Computed values

Within DFT-HSE06, substitutional Br on the O site in m-HfO$_2$ (charge +2, spin 1/2, on the O site with 3 Hf at a mean 2.08 Å, about C1 symmetry, nucleus: O with 3 Hf at 2.08 to 2.14 Å, 5.29 Å from the atom with the most spin) (remark: this charge is never the stable one) is found to have a ¹⁷O principal hyperfine coupling constant (smallest in magnitude) of -1.46 MHz, an intermediate-magnitude principal value of the ¹⁷O hyperfine tensor of -1.50 MHz, a ¹⁷O HFC principal value A$_{ii}$ (greatest in magnitude) of -13.0 MHz and a core correction A$_{1c}$ to the ¹⁷O Fermi-contact hyperfine coupling of 3.14 MHz. A defect pair of substitutional La on the Al site and substitutional Zr on the Al site in alpha-Al$_2$O$_3$ (charge 0, spin 1/2, about C3 symmetry, nucleus: O with 2 Al at 1.83 Å, 1 Zr at 2.13 Å and 1 La at 2.48 Å, 2.13 Å from the atom with the most spin, mean of 3 alike) was studied in DFT-HSE06, where its ¹⁷O principal hyperfine coupling constant (smallest in magnitude) equals 2.53 MHz, its intermediate-magnitude principal value of the ¹⁷O hyperfine tensor equals 2.89 MHz, its ¹⁷O HFC principal value A$_{ii}$ (greatest in magnitude) equals -7.98 MHz and its core correction A$_{1c}$ to the ¹⁷O Fermi-contact hyperfine coupling equals 1.69 MHz. A defect pair of substitutional Ga on the Zr site and substitutional Nb on the Zr site in m-ZrO$_2$ (charge -1, spin 1/2, about C1 symmetry, nucleus: O with 3 Zr at 2.15 to 2.27 Å and 1 Nb at 2.19 Å, 2.19 Å from the atom with the most spin) was studied in DFT-HSE06, where its ¹⁷O principal hyperfine coupling constant (smallest in magnitude) equals 4.85 MHz, its intermediate-magnitude principal value of the ¹⁷O hyperfine tensor equals 5.79 MHz, its ¹⁷O HFC principal value A$_{ii}$ (greatest in magnitude) equals -6.24 MHz and its core correction A$_{1c}$ to the ¹⁷O Fermi-contact hyperfine coupling equals 1.67 MHz. Within DFT-HSE06, a defect pair of substitutional B on the Mg site and substitutional F on the O site in rock-salt MgO (charge -1, spin 1/2, about Cs symmetry, nucleus: O with 5 Mg at 1.95 to 2.06 Å, 2.56 Å from the atom with the most spin, mean of 2 alike) is found to have a ¹⁷O principal hyperfine coupling constant (smallest in magnitude) of -16.4 MHz, an intermediate-magnitude principal value of the ¹⁷O hyperfine tensor of -16.6 MHz, a ¹⁷O HFC principal value A$_{ii}$ (greatest in magnitude) of -26.1 MHz and a core correction A$_{1c}$ to the ¹⁷O Fermi-contact hyperfine coupling of 2.05 MHz. Substitutional Hg on the Sn site in rutile SnO$_2$ [#136] (charge +1, spin 1/2, about C2h symmetry, nucleus: O with 1 Hg at 2.05 Å and 2 Sn at 2.09 to 2.13 Å, 2.65 Å from the atom with the most spin, mean of 2 alike) was studied in DFT-HSE06, where its ¹⁷O principal hyperfine coupling constant (smallest in magnitude) equals 0.49 MHz, its intermediate-magnitude principal value of the ¹⁷O hyperfine tensor equals 0.77 MHz, its ¹⁷O HFC principal value A$_{ii}$ (greatest in magnitude) equals -23.4 MHz and its core correction A$_{1c}$ to the ¹⁷O Fermi-contact hyperfine coupling equals 6.46 MHz. Within DFT-HSE06, a defect pair of substitutional C on the O site and an interstitial Li atom in quartz (SiO$_2$) [#154] (charge 0, spin 1/2, about C1 symmetry, nucleus: O with 2 Si at 1.60 Å, 2.79 Å from the atom with the most spin) is found to have a ¹⁷O principal hyperfine coupling constant (smallest in magnitude) of -0.21 MHz, an intermediate-magnitude principal value of the ¹⁷O hyperfine tensor of -0.34 MHz, a ¹⁷O HFC principal value A$_{ii}$ (greatest in magnitude) of -9.68 MHz and a core correction A$_{1c}$ to the ¹⁷O Fermi-contact hyperfine coupling of 2.30 MHz. Within DFT-HSE06, a defect pair of substitutional Al on the Ge site and substitutional F on the O site in alpha-quartz GeO$_2$ (charge +1, spin 1/2, about C1 symmetry, nucleus: O with 1 Al at 1.68 Å and 1 Ge at 1.73 Å, 2.77 Å from the atom with the most spin) (remark: HSE06, which gave the structure, may spread the hole too far) is found to have a ¹⁷O principal hyperfine coupling constant (smallest in magnitude) of 7.33 MHz, an intermediate-magnitude principal value of the ¹⁷O hyperfine tensor of 7.45 MHz, a ¹⁷O HFC principal value A$_{ii}$ (greatest in magnitude) of -24.8 MHz and a core correction A$_{1c}$ to the ¹⁷O Fermi-contact hyperfine coupling of 9.00 MHz.